DFT results

| Compound | Space group | Case | Method | Surface energy [J/m2] |
|---|---|---|---|---|
| monoclinic SiCCl3F3 | P2_1/c | (110) facet | r²SCAN | 0.02 |